| Compound | Space group | Case | Method | Remark | Result |
|---|---|---|---|---|---|
| copper gallium sulfide | Pmn2_1, No. 31 | free carriers (electrons) | HSE06+SOC | - | highest power factor over relaxation time (300 K) 1.7 ×10¹⁰ W/(m K² s); highest power factor over relaxation time (600 K) 7.4 ×10¹⁰ W/(m K² s); highest power factor over relaxation time (900 K) 20 ×10¹⁰ W/(m K² s) |
| AsTeSe | C2/m, No. 12 | p-type carriers | HSE06+SOC | - | highest power factor over relaxation time (with a coefficient of at least 100 microvolt per K, 300 K) 17 ×10¹⁰ W/(m K² s) |
| CaSnSeS | Pmm2 | electrons | r2SCAN+SOC | The undoped crystal's own electrons and holes change the coefficient by 10 μV/K or more up to 10¹⁸ per cm³ at 300 K, up to 10¹⁹ at 600 K and up to 10¹⁹ at 900 K, and the second set's often at heavier doping and lower temperature too. Those values, of which some even have their sign reversed, hang on the gap, and on giving electrons and holes the same relaxation time. r2SCAN usually makes a gap too narrow. HSE06 gives these bands a gap of 0.13 eV | highest power factor over relaxation time (with a coefficient of at least 100 microvolt per K, 300 K) 1.6 ×10¹⁰ W/(m K² s); highest power factor over relaxation time (with a coefficient of at least 100 microvolt per K, 600 K) 12 ×10¹⁰ W/(m K² s) |
| ZnMgCaF6 | P-31c, No. 163 | p-type carriers | r2SCAN+SOC | The holes are so heavy that they may hop rather than move in bands, which the calculation assumes | highest power factor over relaxation time (300 K) 6.5 ×10¹⁰ W/(m K² s); highest power factor over relaxation time (600 K) 5.2 ×10¹⁰ W/(m K² s); highest power factor over relaxation time (900 K) 4.0 ×10¹⁰ W/(m K² s) |
| HgNa2O2 | I4/mmm, No. 139 | p-type carriers | HSE06+SOC | - | highest power factor over relaxation time (300 K) 25 ×10¹⁰ W/(m K² s); highest power factor over relaxation time (600 K) 44 ×10¹⁰ W/(m K² s); highest power factor over relaxation time (900 K) 51 ×10¹⁰ W/(m K² s) |
| LiScP2O7 | P21 | electrons | r2SCAN+SOC | The electrons are so heavy that they may hop rather than move in bands, which the calculation assumes | highest power factor over relaxation time (300 K) 5.1 ×10¹⁰ W/(m K² s); highest power factor over relaxation time (600 K) 5.7 ×10¹⁰ W/(m K² s); highest power factor over relaxation time (900 K) 5.0 ×10¹⁰ W/(m K² s) |
| cubic indium phosphide | F-43m, No. 216 | free carriers (electrons) | HSE06+SOC | - | highest power factor over relaxation time (with a coefficient of at least 100 microvolt per K, 900 K) 5.8 ×10¹⁰ W/(m K² s) |
| ScSe2 | C2/m, No. 12 | free carriers (electrons) | HSE06+SOC | - | highest power factor over relaxation time (300 K) 11 ×10¹⁰ W/(m K² s); highest power factor over relaxation time (600 K) 27 ×10¹⁰ W/(m K² s); highest power factor over relaxation time (900 K) 46 ×10¹⁰ W/(m K² s) |
| AlGaBaS4 | P4/nbm, No. 125 | free carriers (electrons) | r2SCAN+SOC | - | highest power factor over relaxation time (with a coefficient of at least 100 microvolt per K, 600 K) 7.8 ×10¹⁰ W/(m K² s); highest power factor over relaxation time (with a coefficient of at least 100 microvolt per K, 900 K) 17 ×10¹⁰ W/(m K² s) |
| WSb2O6 | P-1 | electrons | HSE06+SOC | - | highest power factor over relaxation time (300 K) 6.5 ×10¹⁰ W/(m K² s); highest power factor over relaxation time (600 K) 12 ×10¹⁰ W/(m K² s); highest power factor over relaxation time (900 K) 17 ×10¹⁰ W/(m K² s) |
| Na3B3O4(OH)4 | Cc | electrons | HSE06+SOC | - | highest power factor over relaxation time (300 K) 3.1 ×10¹⁰ W/(m K² s); highest power factor over relaxation time (600 K) 8.7 ×10¹⁰ W/(m K² s); highest power factor over relaxation time (900 K) 16 ×10¹⁰ W/(m K² s) |
| Se2S | P21 | holes | r2SCAN+SOC | - | highest power factor over relaxation time (300 K) 8.1 ×10¹⁰ W/(m K² s); highest power factor over relaxation time (600 K) 27 ×10¹⁰ W/(m K² s); highest power factor over relaxation time (900 K) 46 ×10¹⁰ W/(m K² s) |